Calculated properties

We ran r2SCAN+rVV10 on trigonal S<sub>5</sub>Se<sub>5</sub>Sn<sub>2</sub>Zr<sub>3</sub> [P3m1] and found that its electron effective mass is 0.48 m_e.
When rhombohedral ordered Mg<sub>0.75</sub>Cd<sub>0.25</sub>Te<sub>0.25</sub>S<sub>0.75</sub> [R3m] is calculated with PBEsol, the electron effective mass is 0.23 m_e.
When rhombohedral Cl<sub>6</sub>GaLuRb<sub>2</sub> [R-3] is calculated with TM, the electron effective mass is 0.81 m_e.
When tetragonal ordered CaCd<sub>0.5</sub>Zn<sub>0.5</sub>Te<sub>2</sub> [I-4] is calculated with mTASK, the electron effective mass is 0.84 m_e.
When rhombohedral LaLuO<sub>6</sub>SiZn [R3] is calculated with PBEsol, the electron effective mass is 0.47 m_e.
When monoclinic Bi<sub>2</sub>S<sub>3</sub>Sn<sub>2</sub>Te<sub>2</sub> [Cm] is calculated with r2SCAN, the electron effective mass is 0.34 m_e.
We ran PBEsol on trigonal MgMoO<sub>6</sub>Te [P312] (remark: doubtful) and found that its electron effective mass is 1.61 m_e.
When MgZnSi2P4 [I-4] is calculated with PBEsol, the electron effective mass is 0.33 m_e.
When CdMg3STe3 [R3m] is calculated with HSE06, the electron effective mass is 0.20 m_e.
When rhombohedral Cd<sub>7</sub>S<sub>6</sub>Se [R3m] is calculated with PBEsol, the electron effective mass is 0.10 m_e.
When monoclinic LuO<sub>7</sub>Si<sub>2</sub>Y [C2] is calculated with r2SCAN, the electron effective mass is 0.52 m_e.
We ran r2SCAN on tetragonal MgN<sub>2</sub>Sn [I4<sub>1</sub>/amd] and found that its electron effective mass is 0.20 m_e.
When CsLiS [P-6m2] is calculated with MGGAC, the electron effective mass is 0.42 m_e.
When tetragonal Ba<sub>3</sub>Ga<sub>2</sub>O<sub>6</sub> [I4/mmm] is calculated with LDA, the electron effective mass is 0.33 m_e.
We ran rVV10 on rhombohedral HgI<sub>4</sub>Mg<sub>2</sub> [R-3m] and found that its electron effective mass is 0.43 m_e.
When orthorhombic ordered Cs<sub>0.75</sub>Rb<sub>0.25</sub>I [Cmmm] is calculated with LDA, the electron effective mass is 0.33 m_e.